| formula | symmetry | case | method | remark | principal ¹¹B hyperfine coupling constant of smallest magnitude [MHz] | principal ¹¹B hyperfine coupling constant with the second-largest absolute value [MHz] | principal ¹¹B hyperfine coupling constant with the largest absolute value [MHz] | part of the ¹¹B hyperfine constant a_iso due to core-electron spin polarization [MHz] |
|---|---|---|---|---|---|---|---|---|
| h-BN | P63/mmc | nitrogen–nitrogen complex (N_B–N_B), at the measured lattice, charge -1, spin 1/2, about C1 symmetry, nucleus: B with 3 N at 1.46 to 1.49 Å, 2.5 Å from the atom with the most spin | HSE | a lower, rearranged state exists; in a test radical the isotropic part was over 25% off the all-electron value | 8.37 | 9.37 | 13.9 | -0.84 |